compound & system & functional & remark & result \\
\hline
bare Ta(110) surface & surface Ta atom (bonded to 10 Ta, and to O of the adsorbate; level with the adsorbate-free surface's top heavy atom; one of 5 alike) beside reacted O3 (split into 3 × O (on Ta)), coverage 0.81 per nm² & r²SCAN on r²SCAN+rVV10 geometries & other products may be lower & atoms-in-molecules (AIM) charge on Ta in the ground state 0.40 e; Bader atomic charge q(Ta) in the core-hole final state, hole charge counted -0.27 e; difference between the highest and lowest initial-state Ta 4f7/2 shifts of like atoms 0.12 eV \\
TaN(100) (cubic, clean, distorted) & surface Ta atom (bonded to 5 N, and to F of the adsorbate; 0.5 Å below the adsorbate-free surface's top heavy atom) beside reacted CF3 (split into CF2 (on Ta) and F (on Ta)), coverage 0.65 per nm² & r²SCAN on r²SCAN+rVV10 geometries & the thin slab distorts; the surface is metastable, as it has a lower form; other products may be lower & atoms-in-molecules (AIM) charge on Ta in the ground state 2.17 e; Bader atomic charge q(Ta) in the core-hole final state, hole charge counted 1.67 e \\